Computed values

Lu₇O₁₂Y in I2₁2₁2₁, at 600 K / DFT-r2SCAN / single-grain lattice thermal conductivity κ_l (a axis, 100 nm grain) 3.4 W/mK / intragranular κ_lat along the b axis (grain size 100 nm) 3.5 W/mK / intragrain lattice thermal conductivity along c for a grain size of 100 nm 3.5 W/mK